{"compound": "fluorine-terminated silicon (111) surface with one F on each topmost atom", "system": "recoil ejection of SiF from the surface, one run with SiF recoiling as a unit at an initial 7.628 eV along the outward normal, bound to the surface by 3 Si–Si bonds, its Si starting 1.61 Å below the uppermost atom, 1.15 nm² supercell at 0 K", "method": "r2SCAN molecular dynamics", "rise of the SiF (at 9.45 fs) [Å]": 0.52, "rise of the SiF (at 20.08 fs) [Å]": 1.03, "rise of the SiF (at 33.76 fs) [Å]": 1.54, "rise of the SiF (at 50.28 fs) [Å]": 2.03, "rise of the SiF (at 68.81 fs) [Å]": 2.52, "rise of the SiF (at 91.69 fs) [Å]": 3.04}
{"compound": "Si0.5Ge0.5(100)-(2×1), with one H on each dimer atom, then modified (H replaced by F: 1.6 per nm²)", "system": "recoil ejection of SiF from the surface, SiF launched as a whole with 7.469 eV along the outward normal, its Si having 3 bonds to surface Ge and lying 1.53 Å below the outermost atom, 1.22 nm² surface cell, T = 0 K, single trajectory", "method": "r2SCAN molecular dynamics", "rise of the SiF (at 10.3 fs) [Å]": 0.55, "rise of the SiF (at 20.8 fs) [Å]": 1.05, "rise of the SiF (at 32.8 fs) [Å]": 1.51, "rise of the SiF (at 49.3 fs) [Å]": 2.04, "rise of the SiF (at 65.8 fs) [Å]": 2.51, "rise of the SiF (at 86.8 fs) [Å]": 3.03}